Computed values

Calculations on a (21-30) slab of LaPd5 [P6/mmm] with r2SCAN yield a surface energy of 1.47 J/m^2.
With r2SCAN, we obtain for CaZrTeO6 [P312] a formation energy from the elements of -2.51 eV/atom.
With r2SCAN, we obtain for Si31C33 [P-43m] a mass density of 3.23 g cm⁻³, a formation energy with respect to competing phases of 51 meV atom⁻¹ and a cohesion energy of 6.43 eV/atom.
With r²SCAN+rVV10, we obtain for Ag3Al5S9 [P1] a computed band gap of 2.33 eV.
Calculations on Li2PbW3O12 [C2/c] with r²SCAN+U yield a net spin moment of 0.00 μB/atom.
Calculations on monticellite (calcium magnesium orthosilicate) with PBEsol, at the ground state's structure yield an estimated depth of the Ce³⁺ 5d level below the conduction band edge of 0.62 eV.
With RPBE, we obtain for the (011) surface of Mo2C [Pnnm] (slab: large) a RPBE adsorption energy of H of -0.43 eV.
With r2SCAN, we obtain for CoNiSb [F-43m] a bulk modulus B0 of 124 GPa.
Calculations on Cs2LaPd5As2 [Cmcm] with r2SCAN yield a surface area fraction of the dominant form on the equilibrium crystal shape of 89 %.
With r2SCAN, we obtain for a (1 1 2) slab of Li4Sr2CaSi2N6 [C2/m] a surface energy of 0.91 J/m^2.
Calculations on a (0 0 1) slab of LaCoGe [P4/nmm] with PBEsol yield an E_vac − EF of 2.11 eV.
Calculations on Bi2NiO4 [P21/c] with r²SCAN+rVV10 yield a mass density of 8.62 g cm⁻³, a formation energy with respect to competing phases of 38 meV atom⁻¹ and a cohesion energy of 4.33 eV/atom.
With r2SCAN, we obtain for a neutral Fe vacancy defect in L12 FePt3 a vacancy-induced Δμ_tot of 4.97 Bohr magnetons.
Calculations on In2Ga13RhO24 [P1] with r²SCANh yield a formation energy from the elements of -2.00 eV/atom.
With r2SCAN, we obtain for Ra2Hf6N9 [P21/c] a mass density of 10.50 g cm⁻³, a formation energy with respect to competing phases of -8 meV atom⁻¹, a cohesion energy of 6.65 eV/atom and an electronic density of states at the Fermi level N(EF) of 0.23 per eV per atom.
Calculations on Mg6SbAsN2 [Fm-3m] with r²SCAN+rVV10 yield a net spin moment of 0.00 μB/atom.